| Formula | Space group | Case | Functional | Remark | Result |
|---|---|---|---|---|---|
| Tl₃AsSeS₂ | Cm | - | GGA-PBE | doubtful | mean electronic relative permittivity 9.236; long-wavelength refractive index (mean over directions) 3.039 |
| Ta₃CN₂ | Amm2 | (010) face, 9.2-Å-thick slab | PET-OMAD-S (machine-learned potential) | - | surface energy 3.2 J/m² |
| ordered Sc₀.₆Al₀.₄N | C2/m | - | r2SCAN meta-GGA | - | calculated band gap 1.0 eV |
| intermetallic Fe₅Ni₂ | C2/m | (100) face, 12.2-Å-thick slab | EAM (force field) | - | surface energy 1.7 J/m² |